PBEsol gives TiGeO4 in Pmma (2 + 2 superlattice) a static dielectric constant of 20.2.